Simulation summary

DFT (PBEsol) run on BaZnO2 (Cmcm) finished: highest phonon frequency at q = 0 for the cell used in the calculation = 643.0 cm⁻¹
r2SCAN meta-GGA run on SnGeSi6 (Pm) finished: highest phonon frequency at q = 0 for the cell used in the calculation = 499.4 cm⁻¹, enthalpy of mixing ΔH_mix from the Pmm2 end members GeSi3 and SnSi3 = 9.356 meV/atom
GFN1-xTB (tight binding) run on ordered Zr0.5Ti0.5S3 (Pm) (remark: doubtful: it relaxed to a cell whose proportions differ from the given one's by over 8%) finished: highest phonon frequency at q = 0 for the cell used in the calculation = 497.2 cm⁻¹
r2SCAN meta-GGA run on ordered Ba0.25Sr0.25Ca0.5O (P4/mmm) finished: highest phonon frequency at q = 0 for the cell used in the calculation = 384.7 cm⁻¹
PET-MAD-S 1.6 (machine-learned potential) run on SrMg2PtPb (Fmm2) finished: highest phonon frequency at q = 0 for the cell used in the calculation = 279.6 cm⁻¹
DFT (PBEsol) run on rock-salt CaO (Fm-3m) finished: highest phonon frequency at q = 0 for the cell used in the calculation = 386.4 cm⁻¹
r2SCAN meta-GGA run on Cs4Br2IClF4 (Amm2) finished: highest phonon frequency at q = 0 for the cell used in the calculation = 337.4 cm⁻¹, enthalpy of mixing ΔH_mix from the I4mm end members Cs2BrClF2 and Cs2BrIF2 = 5.602 meV/atom
r2SCAN meta-GGA run on In2GaAs2Sb (P1) finished: highest phonon frequency at q = 0 for the cell used in the calculation = 244.7 cm⁻¹
SevenNet-l3i5 (machine-learned potential) run on CrRu2Pb (R-3m), in the CrRu2Sn lattice finished: highest phonon frequency at q = 0 for the cell used in the calculation = 198.2 cm⁻¹
PET-OMat-S (machine-learned potential) run on Sn2SiGe5 (Cm) finished: highest phonon frequency at q = 0 for the cell used in the calculation = 336.7 cm⁻¹, enthalpy of mixing ΔH_mix from the Imm2 end members SnSi3 and SnGe3 = 11.75 meV/atom
r²SCAN+rVV10 run on ordered GeI0.75Br1.25 (Cm) finished: highest phonon frequency at q = 0 for the cell used in the calculation = 198.0 cm⁻¹, enthalpy of mixing ΔH_mix from the P-3m1 end members GeI2 and GeBr2 = 3.874 meV/atom
r2SCAN meta-GGA run on MgInI2Cl (P4/mmm) finished: highest phonon frequency at q = 0 for the cell used in the calculation = 358.9 cm⁻¹
r2SCAN meta-GGA run on ordered Cs0.25Rb0.25Li0.5I (Imm2) finished: highest phonon frequency at q = 0 for the cell used in the calculation = 321.2 cm⁻¹, enthalpy of mixing ΔH_mix from the Immm end members CsLiI2 and RbLiI2 = 2.521 meV/atom
DFT (PBEsol) run on Ba3MgO4 (P63/mmc) finished: highest phonon frequency at q = 0 for the cell used in the calculation = 466.0 cm⁻¹
r2SCAN meta-GGA run on Pb4CdTe3Se2 (C2/m) finished: highest phonon frequency at q = 0 for the cell used in the calculation = 132.9 cm⁻¹
DFT (PBEsol) run on wurtzite AlAs (P63mc) finished: highest phonon frequency at q = 0 for the cell used in the calculation = 357.1 cm⁻¹
r2SCAN meta-GGA run on V2O5 (P-1), under 12 GPa pressure finished: highest phonon frequency at q = 0 for the cell used in the calculation = 996.3 cm⁻¹
BEEF-vdW run on Se (Cmcm) finished: highest phonon frequency at q = 0 for the cell used in the calculation = 372.7 cm⁻¹
PET-MAD-S 1.6 (machine-learned potential) run on CuAlI4 (I-4) finished: highest phonon frequency at q = 0 for the cell used in the calculation = 337.6 cm⁻¹
HSE06 hybrid DFT run on InGaAlSb2As (Cc) finished: highest phonon frequency at q = 0 for the cell used in the calculation = 334.7 cm⁻¹, enthalpy of mixing ΔH_mix from the Cc end members InGaAlAs3 and InGaAlSb3 = 9.624 meV/atom
r2SCAN meta-GGA run on ordered PbSnTe0.5SSe0.5 (Cm) finished: highest phonon frequency at q = 0 for the cell used in the calculation = 190.0 cm⁻¹, enthalpy of mixing ΔH_mix from the Cm end members Pb2Sn2S3Se and Pb2Sn2Te3Se = 13.51 meV/atom
r2SCAN meta-GGA run on RbFeSe2 (C2/c), -0.8% biaxial strain in the (010) plane finished: highest phonon frequency at q = 0 for the cell used in the calculation = 304.6 cm⁻¹, largest local magnetic moment (spin contribution) = 3.412 Bohr magnetons, strain energy E_s = 0.589 meV/atom, mean in-plane stress (negative in compression) = -0.398 GPa [experiment: unstrained RbFeSe2 (C2/c): ordered moment = 2.66 μB (for Fe, moment perpendicular to chain)]
MACE-MPA-0 (machine-learned potential) run on MgMnPt2 (Cmmm) finished: highest phonon frequency at q = 0 for the cell used in the calculation = 301.0 cm⁻¹
PET-OMAD-S (machine-learned potential) run on ZrAu4 (I4/m) finished: highest phonon frequency at q = 0 for the cell used in the calculation = 180.0 cm⁻¹